DFT results

triclinic Cl1 Lu1 O4 W1 (P-1), valence-band holes by r2SCAN+SOC -> Seebeck coefficient at 300 K and a carrier concentration of 1e+18 cm⁻³ 704 μV K⁻¹, Seebeck coefficient at 300 K and a carrier concentration of 1e+19 cm⁻³ 506 μV K⁻¹, Seebeck coefficient at 300 K and a carrier concentration of 1e+20 cm⁻³ 309 μV K⁻¹, Seebeck coefficient at 300 K and a carrier concentration of 1e+21 cm⁻³ 114 μV K⁻¹
rhombohedral Ag1 In1 Se2 (R-3m), valence-band holes by r2SCAN+SOC (remark: The undoped crystal's own electrons and holes change the coefficient by 10 μV/K or more up to 10²¹ per cm³ at 300 K, up to 10²¹ at 600 K and up to 10²¹ at 900 K, and the second set's often at heavier doping and lower temperature too. Those values hang on the overlap, and on giving electrons and holes the same relaxation time. r2SCAN can close a real gap. HSE06 gives these bands a gap of 0.15 eV) -> Seebeck coefficient at 300 K and a carrier concentration of 1e+18 cm⁻³ 34 μV K⁻¹, Seebeck coefficient at 300 K and a carrier concentration of 1e+19 cm⁻³ 36 μV K⁻¹, Seebeck coefficient at 300 K and a carrier concentration of 1e+20 cm⁻³ 53 μV K⁻¹, Seebeck coefficient at 300 K and a carrier concentration of 1e+21 cm⁻³ 81 μV K⁻¹
Ag3VSe3S (R3m), holes by r2SCAN+SOC (remark: The undoped crystal's own electrons and holes change the coefficient by 10 μV/K or more up to 10¹⁸ per cm³ at 600 K and up to 10¹⁹ at 900 K, and the second set's often at heavier doping and lower temperature too. Those values hang on the gap, and on giving electrons and holes the same relaxation time. r2SCAN usually makes a gap too narrow. HSE06 gives these bands a gap of 1.53 eV) -> Seebeck coefficient at 300 K and a carrier concentration of 1e+18 cm⁻³ 501 μV K⁻¹, Seebeck coefficient at 300 K and a carrier concentration of 1e+19 cm⁻³ 312 μV K⁻¹, Seebeck coefficient at 300 K and a carrier concentration of 1e+20 cm⁻³ 172 μV K⁻¹, Seebeck coefficient at 300 K and a carrier concentration of 1e+21 cm⁻³ 67 μV K⁻¹
orthorhombic Pt3 Sc2 Si2 (Pbam), valence-band holes by HSE06+SOC -> Seebeck coefficient at 300 K and a carrier concentration of 1e+18 cm⁻³ 16 μV K⁻¹, Seebeck coefficient at 300 K and a carrier concentration of 1e+19 cm⁻³ 16 μV K⁻¹, Seebeck coefficient at 300 K and a carrier concentration of 1e+20 cm⁻³ 16 μV K⁻¹, Seebeck coefficient at 300 K and a carrier concentration of 1e+21 cm⁻³ 12 μV K⁻¹
monoclinic AlNbO4, valence-band holes by HSE06+SOC -> Seebeck coefficient at 300 K and a carrier concentration of 1e+18 cm⁻³ 723 μV K⁻¹, Seebeck coefficient at 300 K and a carrier concentration of 1e+19 cm⁻³ 525 μV K⁻¹, Seebeck coefficient at 300 K and a carrier concentration of 1e+20 cm⁻³ 329 μV K⁻¹, Seebeck coefficient at 300 K and a carrier concentration of 1e+21 cm⁻³ 149 μV K⁻¹
rhombohedral Cs1 Lu1 S2 (R-3m), conduction electrons by r2SCAN+SOC -> Seebeck coefficient at 300 K and a carrier concentration of 1e+18 cm⁻³ -506 μV K⁻¹, Seebeck coefficient at 300 K and a carrier concentration of 1e+19 cm⁻³ -310 μV K⁻¹, Seebeck coefficient at 300 K and a carrier concentration of 1e+20 cm⁻³ -133 μV K⁻¹, Seebeck coefficient at 300 K and a carrier concentration of 1e+21 cm⁻³ -34 μV K⁻¹
monoclinic Ca1 Mo1 O6 Sr2 (P21/c), conduction electrons by HSE06+SOC -> Seebeck coefficient at 300 K and a carrier concentration of 1e+18 cm⁻³ -584 μV K⁻¹, Seebeck coefficient at 300 K and a carrier concentration of 1e+19 cm⁻³ -389 μV K⁻¹, Seebeck coefficient at 300 K and a carrier concentration of 1e+20 cm⁻³ -214 μV K⁻¹, Seebeck coefficient at 300 K and a carrier concentration of 1e+21 cm⁻³ -81 μV K⁻¹
rhombohedral Bi1 Lu1 O2 (R-3m), conduction electrons by r2SCAN+SOC (remark: The undoped crystal's own electrons and holes change the coefficient by 10 μV/K or more up to 10²¹ per cm³ at 300 K, up to 10²¹ at 600 K and up to 10²¹ at 900 K, and the second set's often at heavier doping and lower temperature too. Those values, of which some even have their sign reversed, hang on the overlap, and on giving electrons and holes the same relaxation time. r2SCAN can close a real gap. HSE06 gives these bands no gap) -> Seebeck coefficient at 300 K and a carrier concentration of 1e+18 cm⁻³ -3 μV K⁻¹, Seebeck coefficient at 300 K and a carrier concentration of 1e+19 cm⁻³ -3 μV K⁻¹, Seebeck coefficient at 300 K and a carrier concentration of 1e+20 cm⁻³ -1 μV K⁻¹, Seebeck coefficient at 300 K and a carrier concentration of 1e+21 cm⁻³ 1 μV K⁻¹
cubic Er1 Pd1 Sb1 (F-43m), valence-band holes by HSE -> Seebeck coefficient at 300 K and a carrier concentration of 1e+18 cm⁻³ 408 μV K⁻¹, Seebeck coefficient at 300 K and a carrier concentration of 1e+19 cm⁻³ 217 μV K⁻¹, Seebeck coefficient at 300 K and a carrier concentration of 1e+20 cm⁻³ 71 μV K⁻¹
Li2B4O7 (I41cd), electrons by HSE06+SOC -> Seebeck coefficient at 300 K and a carrier concentration of 1e+18 cm⁻³ -443 μV K⁻¹, Seebeck coefficient at 300 K and a carrier concentration of 1e+19 cm⁻³ -250 μV K⁻¹, Seebeck coefficient at 300 K and a carrier concentration of 1e+20 cm⁻³ -90 μV K⁻¹, Seebeck coefficient at 300 K and a carrier concentration of 1e+21 cm⁻³ -23 μV K⁻¹
monoclinic Ba2 Cl1 P7 (P21/m), valence-band holes by HSE06+SOC -> Seebeck coefficient at 300 K and a carrier concentration of 1e+18 cm⁻³ 540 μV K⁻¹, Seebeck coefficient at 300 K and a carrier concentration of 1e+19 cm⁻³ 343 μV K⁻¹, Seebeck coefficient at 300 K and a carrier concentration of 1e+20 cm⁻³ 160 μV K⁻¹, Seebeck coefficient at 300 K and a carrier concentration of 1e+21 cm⁻³ 43 μV K⁻¹
tetragonal B2 Re1 Ti2 (P4/mbm), valence-band holes by HSE06+SOC -> Seebeck coefficient at 300 K and a carrier concentration of 1e+18 cm⁻³ 7 μV K⁻¹, Seebeck coefficient at 300 K and a carrier concentration of 1e+19 cm⁻³ 7 μV K⁻¹, Seebeck coefficient at 300 K and a carrier concentration of 1e+20 cm⁻³ 7 μV K⁻¹, Seebeck coefficient at 300 K and a carrier concentration of 1e+21 cm⁻³ 7 μV K⁻¹